Formula; System; Method; Remark; Result
interstitial F at the Σ3 (112)[1-10] symmetric tilt grain boundary in CsCl-type RuAl; one solute atom per 0.87 nm²; DFT (PBEsol); not checked against measurements; change in Griffith work of interfacial separation per solute atom (Rice-Wang, negative if embrittling), solute at the energetically preferred site on either fracture surface -3.90 eV
substitutional P at the Al site of the Σ5 (310)[001] symmetric tilt grain boundary in CsCl-type RhAl; one segregated atom for every 0.84 nm² of boundary; DFT (PBEsol); not checked against measurements; solute-induced change in the work of separation per solute atom in the Rice-Wang model, solute staying where cleavage leaves it (negative = embrittling) -0.83 eV